Formula, System, Theory, Remark, Result
In–O bond cleavage in InF2(H2O)-OIn(OH)2(H2O) (a cluster model of In2O3) by HF2⁻ in aqueous solution, "pathway with the entering group first bound to the metal, at 1 M etchant with 3 more explicit waters", LC-ωPBE-D3(BJ)/SMD//B3LYP-D4, "this method missed its lab check; includes the metal's uptake of water; the metal may hold too few waters; forms with a further bridge, which can be much lower, were left out", "Gibbs energy of the fourth transition state relative to the separated reactants (In-O breaks, 25 °C) -40.3 kJ/mol; Gibbs energy of the product complex relative to the separated reactants (25 °C) -60.5 kJ/mol"
Si-O scission by HF(aq) in SiF3-OTi(OH)3 (Ti silicate cluster), "extra explicit waters: 3, etchant: 1 M, mechanism: associative", r2SCAN-D4/SMD//B3LYP-D4, "this method missed its lab check; in ωB97M-V/SMD it lies below a neighboring minimum, so is no barrier from that side; includes the metal's uptake of water; the metal may hold too few waters; forms with a further bridge, which can be much lower, were left out", "Gibbs energy of the fourth transition state relative to the separated reactants (H transfer, 25 °C) -5.6 kJ/mol"